At the rev-vdW-DF2 level, the reaction (Cp)* + O* → cyclo[CCHCHCHCH]* + OH* on Cu(111) (remark: not checked against measurements) shows a reaction energy at infinite separation of the adsorbed species of 0.60 eV.
According to B3LYP-D4/C-PCM, the intermediate in the aqueous cleavage of the Si-Si bond of Si(SiH3)(OH)2-SiH3 (a cluster model of silicon) by water (2 further explicit waters, in pure water, direct path with no adduct; at this point: with the bond broken and a new group on the center) has a Si–Si_LG distance (LG: leaving group) of 4.093 angstrom.
According to DFT (r2SCAN), a Zn atom (bonded to 4 O; 3.30 Å from the defect) at an O vacancy with one H 2.3 Å away (charge -1; as H on metal; the missing O was bonded to 2 In and 2 Zn; the metals nearest to the vacant site are Zn at 1.6 Å, In at 1.8 Å, Zn at 1.9 Å, In at 2.3 Å and Ga at 3.4 Å) in a-InGaZnO4 model prepared by cooling at 270 K/ps (remark: such values missed their lab check; a learned potential made the glass; it may ionize in a larger cell; metals trap two of the electrons, and in HSE06 such forms are almost never as stable as charge +1) has a zinc-67 quadrupolar coupling C_Q of 23.7 MHz and an EFG asymmetry parameter η of 0.20.
According to DFT (r2SCAN), the recoil ejection of AlF2 from the surface of reconstructed OH-terminated amorphous Al2O3 after addition of HF at 7.2 per nm² (kick along the outward surface normal applied to AlF2 as a unit, 1 Al-O and 2 Al-F surface bonds, Al 1.99 Å beneath the topmost atom, 1.11 nm² supercell, T = 0 K) (remark: a learned potential made the glass) has an average net atomic charge (Bader) per O atom bonded to it before the recoil is applied of -1.64 e.
At the r2SCAN with HSE06 band edges level, an interstitial gold atom in monoclinic WO3 (tungsten trioxide) in P21/c (growth conditions chosen to minimise the dopant's formation energy, Au chemical potential 0 eV referenced to the element) (remark: a lower state may be missing; not checked against measurements) shows a formation energy at the VBM for charge state +4 of -4.35 eV, a formation energy at the VBM for charge state +3 of -3.64 eV and a formation energy at the VBM for charge state +1 of 0.01 eV.
At the r2SCAN ΔSCF on HSE06 geometries level, an N atom (bonded to 3 Si at 1.72 to 1.76 Å; 3.4 Å from the defect's centre; 3.9 Å into the amorphous Si4O5N2 from the interface) at an N dangling bond (backed by two Si) with added F (charge 0; 3.7 Å into the amorphous Si4O5N2 from the interface) in a stack of Si4O5N2/Si(001) interface (remark: atoms' shifts narrowly missed their lab check; one small model of the interface) shows a ΔBE(N 1s) vs. the interior mean of defect-free amorphous Si4O5N2 of 0.14 eV.
According to rev-vdW-DF2, the band of the antisymmetric Mo-O stretch of O bonded to Mo (one mode per cell) at the reacting site before the step O-H* + O-MoO2Cl* → (O)2MoO2* + HCl (earlier: MoO2Cl2 binds at O-H and loses Cl as HCl) on Si(100)-(2×1), with one OH and one H on each dimer, and every OH on the same side of the row (1.2 nm² cell) (remark: not checked against measurements) has a per-cell infrared absorption intensity for light polarized normal to the surface of 36 km/mol.
According to harmonic transition-state theory on rev-vdW-DF2, dissociation of adsorbed CN into adsorbed C and N atoms on the Al/Co-terminated CoAl(110) surface (remark: this method missed its lab check on barriers) has a lg(k_rev/s⁻¹) at 300 °C, site-normalised, unit coverages of -4.7.
At the r2SCAN+rVV10 level, the band of the bend of OH bonded to Hf (one mode per cell) at the reacting site before the step O-H* + InMe3 → O-InMe2* + CH4 on hydroxylated m-HfO2(-111) surface (OH coverage: 2.3 nm⁻² terminal, 2.3 nm⁻² bridging) (simulation cell of 1.3 nm²) (remark: not checked against measurements) shows a per-cell infrared absorption intensity for light polarized normal to the surface of 26 km/mol.
According to DFT (PBEsol), the band of the C-H stretch of CH bonded to two C and Ru (the lower in wavenumber of 2 such; 2 modes per cell) at the reacting site after the step aniline → NHPh* + H* (aniline dissociates at a bond to H) on bare (0001)-oriented Ru (simulation cell of 1.0 nm²) (remark: not checked against measurements; the product may have lower forms) has a per-cell infrared absorption intensity for light polarized normal to the surface of 0.2 km/mol.
According to transition-state theory on HSE06//r2SCAN+rVV10 with r2SCAN+rVV10's prefactor, an isolated Al atom on the clean (101) surface of anatase-phase TiO2 (remark: the same calculation in r2SCAN+rVV10 missed its lab check on barriers; the adatom is metastable, as it's lower once it enters or rearranges the surface; it lies within the top layers, so is no ordinary adatom; the program warned about an electronic state) has an adatom hop rate per path along the easy diffusion direction at 25 °C of 0.027 s⁻¹, an adatom hop rate per path along the easy diffusion direction at 100 °C of 34 s⁻¹, an adatom hop rate per path along the easy diffusion direction at 250 °C of 120000 s⁻¹ and an adatom hop rate per path along the easy diffusion direction at 400 °C of 1.2e+07 s⁻¹.
At the DFT (PBEsol) level, the band of the antisymmetric N-C stretch of CH3 bonded to N (mixed with the rock of CH3 bonded to N; the higher in wavenumber of 2 such; 2 modes per cell) at the reacting site after the step O-Mo(NMe2)3* → O-MoH(NMe2)2* + MeN=CH2 (earlier: Mo(NMe2)4 binds at O-H and loses NMe2 as HNMe2) on α-cristobalite SiO2(101) with 4.9 single silanols per nm² (1.6 nm² cell) (remark: such values missed their lab check in r2SCAN+rVV10; the product may have lower forms) shows an intensity-weighted centroid of the harmonic frequencies of 1170 cm-1.
According to r2SCAN with semicore states, an O atom (bonded to 2 Ga and 1 Zn at 1.84 to 2.00 Å) in non-crystalline In–Ga–Zn oxide with [In]:[Ga]:[Zn] = 2:1:3 (non-defective cell, melt-quench realization 6) (remark: such values missed their lab check; a learned potential made the glass) has an oxygen-17 quadrupolar coupling C_Q of 4.03 MHz.
At the PBE0-D3(BJ)/SMD//B3LYP-D4 level, the cleavage of the Si–C bond in SiF3-CH2CH2SiH3 (model cluster for SiC or SiCO) by aqueous HF2⁻ (associative pathway, 3 additional explicit waters, etchant concentration 1 mol/L) (remark: this method missed its lab check) shows a relative Gibbs energy of the post-reaction complex (25 °C, separated reactants as zero) of -85.9 kJ/mol.
According to hybrid DFT (HSE06), Si on In's site next to a vacancy of In in zinc-blende InP in F-43m (charge -1, spin 1/2, about C1 symmetry, nucleus: In with 4 P at 2.54 to 2.61 Å, 2.55 Å from the atom with the most spin) (remark: the isotropic part lacks core polarization) has a smallest-magnitude principal value of the ¹¹⁵In hyperfine tensor of -101 MHz, an indium-115 hyperfine tensor eigenvalue with the second-largest absolute value of -108 MHz and a largest-magnitude principal value of the ¹¹⁵In hyperfine tensor of -113 MHz.
At the RPBE ΔSCF on r2SCAN+rVV10 geometries level, a C atom (bonded to H and 2 C, and to Co of the surface) of intact adsorbed MgCp2 on bare Co(0001) (coverage 1.19 per nm²) (remark: its lab check passed, but had no case like this; partly dissociated, with a bond stretched by over 18%; at best metastable, as a reacted form is lower) shows a C 1s binding energy (referenced to the Fermi level, calibrated to one measured line) of 284.45 eV.